First-principles data

crystal & space group & case & theory & remark & workfunction [eV] \\
\hline
CaScCu2Ga2 & P-3m1 & (11-20) surface, 8.6 Å film & TASK & - & 3.61 \\
(010)-oriented Au$_{3}$O$_{4}$ surface & P2$_{1}$/c & d$_{slab}$ = 13.6 Å & DFT (PBEsol) & - & 6.50 \\
(10$\bar{1}$0)-oriented SrMgAg$_{2}$In$_{2}$ surface & P$\bar{3}$m1 & d$_{slab}$ = 12.3 Å & DFT (PBEsol) & - & 4.18 \\
(110)-oriented Ti$_{5}$Rh$_{4}$Pt surface & P4/mmm & d$_{slab}$ = 4.1 Å & r2SCAN meta-GGA & - & 4.19 \\
Zr6PdIn & I4/mmm & (100) surface, 4.4 Å film & r2SCAN meta-GGA & - & 3.90 \\
MoReS$_{3}$Te & Pm & 2D sheet, layer number N = 1 & vdW-DF2 & doubtful & 4.19 \\
CaFeC & - & thin (100)-oriented layer, about 12 Å thick, orientation given in the ordered crystal's axes, with strontium in place of the outermost calcium & r2SCAN meta-GGA & - & 2.89 \\
MnNiP & P4/nmm & (100) surface, 8.4 Å film & DFT (PBEsol) & - & 4.74 \\